Simulation summary

r2SCAN+rVV10 gives one Ne atom in GeSe2 in the amorphous state (deepest energy well in a single cell, centered 3.64 Å from the closest atom of the undisturbed matrix, with a closest contact of 3.65 Å between Ne and Se) (remark: not checked against measurements; a learned potential made the glass) a solution energy (from the free gas, negative if bound) of -0.12 eV and a zero-point correction to the solution energy of 0.01 eV.
B3LYP-D4/C-PCM predicts that NH2O⁻ attack on a SiH2(GeH3)-GeH3 cluster representing SiGe with Si–Ge bond rupture in aqueous medium (associative attack at 1 molar etchant, with 3 more water molecules included explicitly) (remark: this method missed its lab check; ωB97M-V's barriers for Ge and SiGe are far above those from measured etch rates) has a Gibbs energy rise at 25 °C (between the two points that set ωB97M-V's barrier) of 57.6 kJ/mol.
ωB97M-V/SMD//B3LYP-D4 with no outer waters predicts that [Pt(C2H3O2)(OH)3(H2O)2](aq) (octahedral, singlet, ligand bound by 1 carboxyl O; ligand, in any protonation state: acetate) has an intrinsic atomic orbital charge on Pt of 1.72 e, an intrinsic atomic orbital charge on the acetate ligand of -0.56 e, a mean intrinsic atomic orbital charge per hydroxide ligand of -0.49 e, a mean intrinsic atomic orbital charge per water ligand of 0.16 e and an intrinsic atomic orbital charge on the most positive H of 0.451 e.
HSE06 predicts that H_i in the interface region of HfO2 on Ga-terminated GaAs(001) (2.5 Å into the GaAs from interface 2, the lower cation-terminated (001) face of GaAs against HfO2, bonded to 1 As at charge +1, bonded to 1 Ga at charge -1) (remark: one site in one model; this method missed its lab check) has an isotropic As-75 hyperfine coupling of the atom with the most spin (charge state 0) of 90.2 MHz.
r2SCAN gives an O atom (bonded to 4 Zn; 2.78 Å from the defect) at an O vacancy (charge +2; the missing O was bonded to 2 In and 2 Zn; nearest metals Zn at 2.2 Å, Zn at 2.7 Å, In at 2.8 Å, In at 3.0 Å and Zn at 3.1 Å) in amorphous In-Zn oxide (In:Zn = 1:2) (remark: such values missed their lab check; a learned potential made the glass) a quadrupole coupling C_Q of ¹⁷O of 3.50 MHz and a field-gradient asymmetry η of 0.73.
rev-vdW-DF2 gives solid Co(C13H24N2)(CH2SiMe3)2 (C13H24N2 has SMILES Cc1c(C)[n+](C(C)(C)C)[c-]n1C(C)(C)C, CH2SiMe3 has SMILES C[Si](C)(C)[CH2-]) (molecular crystal in the P21/c structure, primitive cell of 4 formula units) a density of 1.175 g/cm³ and a lattice constant along the unique axis of 9.509 Å.
HSE06 gives K on the Ti site in tetragonal BaTiO3 in P4mm (atoms exchanged with reservoirs of the pure elements) (remark: the perfect host is probably unstable at 0 K; a hybrid suits this metal reservoir poorly; not checked against measurements) a formation energy with Fermi level in mid gap of 8.83 eV, a most stable charge with Fermi level in mid gap of -3 e and a formation energy with Fermi level at valence band top (charge -3) of 13.85 eV.
r2SCAN gives an In-for-Ti substitution (In(Ti)) in titanium nitride TiN in Fm-3m (element-rich limits at μ_i = μ_i(pure element) or where a vacancy formation energy reaches zero, other compounds neglected) (remark: not checked against measurements) a solution energy (Ti-rich, In from bulk In) of 5.10 eV and a solution energy (N-rich, In from bulk In) of 2.88 eV.
r2SCAN gives Ir(111)/Ru(0001) (coherent interface, interfacial solute: Zn) (Γ = 1/0.77 atoms/nm², 1:1 interface supercell, twisted by 0°, Ru lattice strained 0.5% and 0.5%) (remark: not checked against measurements; an idealized interface, with no sites tried inside the Ru; the conductor would break within itself first) a free-surface segregation energy from a substitutional site in bulk Ir (negative if bound) (solute on the Ir fracture surface) of -0.63 eV.
r2SCAN predicts that an O atom (bonded to 2 In and 2 Ga; 2.74 Å from the defect) at an O vacancy with one H 3.4 Å away (charge +1; as H on metal; the missing O was bonded to 1 In and 3 Ga; the metals nearest to the vacant site are Ga at 1.8 Å, Ga at 2.0 Å, Ga at 2.2 Å, In at 2.7 Å and Ga at 3.3 Å) in indium gallium oxide (amorphous, 1 In per 2 Ga) (remark: not checked against measurements; a learned potential made the glass; without the cell's charged background, about 0.2 eV higher per unit of positive charge; with the core hole its sign may differ) has an initial-state O 1s binding-energy shift (relative to its element's mean in the defect-free film) of 0.08 eV and an initial-state O 1s binding-energy shift (relative to the same atom without the defect) of -0.16 eV.
r2SCAN ΔSCF predicts that the metal atom (of those within 4 Å) whose 1s level changes most at an O vacancy (charge +2) in amorphous multicomponent oxide with In, Ga and Zn cations in a mole ratio of 5:1:3 (remark: not checked against measurements; a learned potential made the glass; most sites include a lasting rearrangement of the glass) has a scatter (1σ) of the core-level Zn 2p binding-energy shift (over 13 sites where that is Zn) of 0.54 eV.
optB86b-vdW on r2SCAN geometries gives K on Si's site in TaSi2 in P6222 (rich limits set by the pure elements or spontaneous vacancies, ignoring other compounds) (remark: not checked against measurements) a solution energy (Ta-rich, K from bulk K) of 5.45 eV and a solution energy (Si-rich, K from bulk K) of 6.13 eV.